Calculated properties

At the r2SCAN with semicore states level, a Ga atom (bonded to 4 O at 1.81 to 1.90 Å) in low-density amorphous structure of InGaZnO₄ at 4.75 grams per cubic centimetre (sample 2, generated by quenching, no defect introduced) (remark: such values missed their lab check; a learned potential made the glass) shows a ⁷¹Ga quadrupole coupling C_Q (eQV_zz/h) of 17.3 MHz.